compound  system  functional  remark  result
α-cristobalite SiO2(101) terminated by 4.9 non-geminal single silanol groups per nm²  reaction O-Hf(C5H5)(NMe2)2* + NH3 → O-Hf(C5H5)(NH2)(NMe2)* + HNMe2 (co-reactant's ligand exchange; following O-H* + HfCp(NMe2)3 → O-Hf(C5H5)(NMe2)2* + HNMe2; the grafted Hf is bonded to one O of the surface), cell cross-section 1.63 nm² parallel to the surface  transition-state theory on ωB97M-V//r²SCAN+rVV10  r2SCAN+rVV10 missed its lab check on barriers; a higher saddle may lie on the way; a lower path may exist  log10 of the rate constant of crossing the barrier in s⁻¹ (from the adsorbed state, 300 °C) 3.2; log10 of the rate constant of crossing the barrier in s⁻¹ (from the adsorbed state, 400 °C) 4.5
H-terminated Si(001)-(2×1)  reaction SnH4(g) + H* → SnH3* + H2(g) (exchange with a surface group; the molecule's Sn atom gives one of its own H atoms to the leaving group, and takes the surface's) at a surface Si atom, cell cross-section 2.36 nm² parallel to the surface  transition-state theory on ωB97M-V//r²SCAN+rVV10 with a CCSD(T) cluster correction  not checked against measurements  log10 of the rate constant of crossing the barrier in s⁻¹ (from the adsorbed state, 800 °C) 4.2
otherwise H-terminated Si(001)-(2×1)  reaction SiH2Cl2(g) → SiH2Cl* + Cl* (dissociative adsorption) at the two atoms of one dimer (bare Ge and bare Ge), cell cross-section 2.36 nm² parallel to the surface  transition-state theory on r²SCAN+rVV10  this method missed its lab check on barriers  log10 of the rate constant of crossing the barrier in s⁻¹ (from the adsorbed state, 800 °C) 10.5; log10 of the rate constant of crossing the barrier in s⁻¹ (from the adsorbed state, 1000 °C) 10.7